## clean W(110), reaction HfCp(NMe2)3 → C11H22HfN3* + H* (by C-H scission; HfCp(NMe2)3 = (cyclopentadienyl)tris(dimethylamido)hafnium) at a full inhibitor layer of iodoethane (bound by EtI → C2H4* + I* + ½ H2; 2.7 per nm²), supercell area of 1.48 nm²
r2SCAN+rVV10 results
remark: not checked against measurements; an unconfirmed saddle; the inhibitors move aside, over an unknown barrier
ETS − E(separated reactants): 0.08 eV
barrier height measured from the adsorbed state: 0.85 eV
ΔE‡ shift of the TS level by the inhibitor (inhibited − uninhibited, best site on each): 3.29 eV

## monoclinic hafnium oxide [No. 14], N in an interstitial position, total spin moment of 1 μB in the -2 charge state and 0 μB in the -3 charge state
HISS results
remark: one charge is never the lowest (negative U); the same atoms are lower as another defect; such values missed their lab check
E(q = -2, Req of q = -3) − E(q = -2, Req of q = -2): 1.99 eV
S (q = -2, from the q = -3 geometry): 86
effective phonon energy ħΩ in charge state -2, along the -2/-3 configuration coordinate: 21 meV
E(q = -3, Req of q = -2) − E(q = -3, Req of q = -3): 1.95 eV
S (q = -3, from the q = -2 geometry): 79
effective phonon energy ħΩ in charge state -3, along the -2/-3 configuration coordinate: 22 meV

## OH-terminated α-cristobalite SiO2(101), 4.9 single SiOH/nm², reaction Y-O-H* + HfCl4 → Y-O-HfCl3* + HCl (next cycle's ligand exchange; following O-H* + YCp3 → O-Y(C5H5)2* + CpH and then O-Y(C5H5)2* + H2O → O-Y(C5H5)(OH)* + CpH and then O-Y(C5H5)(OH)* + H2O → O-Y(OH)2* + CpH; the grafted Y is bonded to three O and one OH of the surface), surface supercell of 1.63 nm²
r2SCAN+rVV10 results
remark: not checked against measurements; a surface group had already gained or lost an atom, unlike in the equation; the starting fragment isn't quite the equation's
adsorption energy prior to reaction, negative for binding: -2.61 eV
energy of the separated products relative to the separated reactants: -0.65 eV
energy of the separated products relative to the separated reactants, at the best site found: -0.76 eV
reaction energy ΔE, separated reactants → adsorbed products (before desorption): -1.29 eV
ΔE_des of the gaseous product: 0.64 eV

## gas-phase reaction Zr(OMe)4(PH3) → Zr(OMe)4 + PH3
ωB97M(2)//PBE0-D3(BJ) results
remark: not checked against measurements
bond dissociation enthalpy (BDE) at 298 K: 11.2 kJ mol⁻¹

## (100) silicon substrate, originally bare with buckled dimers in a p(2×2) pattern, that has taken up 8.5 × 10¹⁴ F atoms cm⁻², recoil ejection of F from the surface, outermost F atom with 1 F-Si bond to the surface, recoil along the outward surface normal, 1.18 nm² cell, 0 K
r2SCAN results
initial length of the F–Si bond to the surface: 1.61 Å
atoms-in-molecules (AIM) charge on the kicked F before the impulse: -0.84 e

## melt-quenched amorphous InGaZnO4 (quench rate 3 K/ps), Zn atom (bonded to 5 O; to 4 O without the defect; 3.73 Å from the defect) at interstitial H (charge -1; as a hydroxyl; nearest metals Ga at 2.4 Å, Zn at 2.5 Å, Zn at 2.6 Å, In at 2.7 Å and In at 2.8 Å)
r2SCAN results
remark: such values missed their lab check; a learned potential made the glass; metals trap two of the electrons, and in HSE06 such forms are almost never as stable as charge +1; includes a lasting rearrangement of the glass; the sign means little, as η is near 1
nuclear quadrupole coupling constant C_Q of ⁶⁷Zn: -9.8 MHz
EFG asymmetry parameter η: 0.92

## gas-phase ligand exchange via proton transfer PtCl2(CO)2 + CH3CH(CH3)OH → Pt(CH3CH(CH3)O)Cl(CO)2 + HCl
PW6B95-D3(BJ)//ωB97X-D3(BJ) results
remark: the same calculation in ωB97M-V missed its lab check on activation energies
singlet TS enthalpy at 298 K with respect to the isolated reactants (step 1 of 2): 88.1 kJ mol⁻¹

## the gas-phase ligand exchange SiCl(CH3)3 + AlH3 → SiH(CH3)3 + AlH2Cl
ωB97M-V//ωB97X-D3(BJ) results
Eckart tunneling correction factor for the highest transition state at 100 °C: 1
Eckart tunneling correction factor for the highest transition state at 200 °C: 1
Eckart tunneling correction factor for the highest transition state at 300 °C: 1
Eckart tunneling correction factor for the highest transition state at 400 °C: 1

## gas-phase dissociation Se(iPr)Cl → Se(iPr) + Cl
CCSD(T)//ωB97X-D3(BJ) results
remark: not checked against measurements
bond cleavage energy at 0 K: 2.67 eV

## amorphous InGaZnO_x (In/Ga/Zn molar ratio 2/1/2), O atom (bonded to 1 In and 2 Zn at 1.86 to 2.13 Å), quenched, defect-free, sample ID 4
LAK on r2SCAN geometries results
remark: such values missed their lab check; a learned potential made the glass
¹⁷O quadrupolar coupling constant C_Q: -3.20 MHz

## 4H-silicon carbide [No. 186], Pd atom occupying a Si lattice site, at a hexagonal (h) Si lattice site, total spin moment 0 μB in the +2 charge state and 1 μB in the +1 charge state
r2SCAN results
remark: such barriers missed their lab check, and real ones can be far lower
classical hole capture barrier at charge +1 from the configuration coordinate diagram: 0.01 eV
Marcus barrier for valence-band hole capture by the +1 charge state: 0.01 eV

## the gas-phase dissociation IrO2⁺ → IrO⁺ + O
ωB97M-V//ωB97X-D3(BJ) results
remark: not checked against measurements; unsure, as CCSD(T) disagrees; includes a large, rough spin-orbit shift
E_diss at 0 K: 3.96 eV